Simulation summary

compound; case; functional; remark; e²Qq/h of ¹¹⁵In [MHz]; Voronoi spin population of the atom [electrons]
bixbyite In2O3; Zn on the In site adjacent to Sn on the In site, charge +1, spin 1/2, on the In site with 6 O at a mean 2.19 Å and the In site with 6 O at a mean 2.19 Å, about C1 symmetry, nucleus: In with 6 O at 2.15 to 2.19 Å, 2.17 Å from the atom with the most spin; r²SCAN on HSE06 geometries; a lower, rearranged state exists; -95.5; -0.009